Simulation summary

## PtCs2Cl2Br2 in Pmm2, no. 25
r2SCAN meta-GGA results
longest distance from Cs to its first shell of neighbours: 3.706 Å

## Li2RbCs3P2 in Pm, no. 6, uniaxial strain ε = +1.5% along [100]
r2SCAN meta-GGA results
longest distance from Cs to its first shell of neighbours: 4.499 Å
mean transverse strain: -0.595 %

## Cs2H2FCl3 in Fmm2, no. 42, uniaxial strain ε = -1.2% along [100]
r2SCAN meta-GGA results
longest distance from Cs to its first shell of neighbours: 3.536 Å
mean transverse strain: 0.323 %

## CsH2I in Pmmn, no. 59, +2.4% (001) biaxial strain
r2SCAN meta-GGA results
longest distance from Cs to its first shell of neighbours: 4.123 Å
strain normal to the (001) plane: -1.742 %